Calculated properties

With r2SCAN meta-GGA, we obtain for Pt3Si (Cmcm) a density of 16.52 g/cm³, a cohesive energy of 6.03 eV/atom and a states at Fermi level of 0.363 per eV per atom. Experiment gives Pt3Si (phase not stated) a density of 17.549 g/cm³ (X-ray).
Calculations on V2OCl4 (P21/m, monoclinic) with r2SCAN+U+rVV10 yield a density of 3.07 g/cm³ and an energy above competing phases of 79 meV/atom.
With r2SCAN meta-GGA, we obtain for Sc4Mg3Ag3 (P4mm, tetragonal) a density of 4.59 g/cm³, an energy above competing phases of 13 meV/atom and a states at Fermi level of 0.76 per eV per atom.
Calculations on MgWAg2 (P4/nmm) with r2SCAN meta-GGA yield a density of 10.19 g/cm³, an energy above competing phases of 55 meV/atom, a cohesive energy of 3.92 eV/atom and a states at Fermi level of 0.31 per eV per atom.
With r2SCAN+U, we obtain for CuNiHfO4 (P4/nmm, tetragonal) a density of 7.80 g/cm³, an energy above competing phases of 248 meV/atom and a states at Fermi level of 0.10 per eV per atom.
Calculations on Co(CO3)F (Pnma, orthorhombic) with r2SCAN+U+rVV10 yield a density of 3.78 g/cm³ and an energy above competing phases of 60 meV/atom.
Calculations on CeNb2Sb4 (P21/m) with r2SCAN+rVV10 yield a density of 7.69 g/cm³, an energy above competing phases of 131 meV/atom, a cohesive energy of 4.66 eV/atom and a states at Fermi level of 0.61 per eV per atom.
Calculations on BaMg2Sn (Cmcm, orthorhombic) with r2SCAN meta-GGA yield a density of 3.90 g/cm³, an energy above competing phases of 77 meV/atom, a cohesive energy of 2.63 eV/atom and a states at Fermi level of 0.31 per eV per atom.
With r2SCAN meta-GGA, we obtain for CuGa3O6 (P21/m, monoclinic) a density of 5.88 g/cm³, an energy above competing phases of 41 meV/atom and a cohesive energy of 4.63 eV/atom.
Calculations on ordered In0.5Al1.5O3 (R-3, rhombohedral) with r2SCAN meta-GGA yield a density of 5.10 g/cm³, an energy above competing phases of 64 meV/atom and a cohesive energy of 5.90 eV/atom.
Calculations on CuPtSe2 (P-3m1, trigonal) with r2SCAN+rVV10 yield a density of 9.78 g/cm³, a cohesive energy of 4.06 eV/atom and a states at Fermi level of 0.452 per eV per atom.
With r2SCAN meta-GGA, we obtain for Cu2Mn3Te4 (Pbcn) a density of 5.93 g/cm³ and a cohesive energy of 3.31 eV/atom.
Calculations on NaInTe2 (I-42d, tetragonal) with r2SCAN+rVV10 yield a density of 4.39 g/cm³, an energy above competing phases of 23 meV/atom and a cohesive energy of 2.90 eV/atom.
Calculations on KNi6O12 (I4/m, tetragonal) with r2SCAN meta-GGA yield a density of 5.08 g/cm³, an energy above competing phases of 5 meV/atom, a cohesive energy of 4.36 eV/atom and a states at Fermi level of 0.38 per eV per atom.
With r2SCAN+rVV10, we obtain for ZnGe3Sb2 (Pmma, orthorhombic) a density of 5.56 g/cm³, an energy above competing phases of 42 meV/atom, a cohesive energy of 3.23 eV/atom and a states at Fermi level of 0.08 per eV per atom.
Calculations on CoAuO3 (P-1, triclinic) (without spin polarization) with r2SCAN+U yield a density of 8.93 g/cm³ and a states at Fermi level of 0.348 per eV per atom.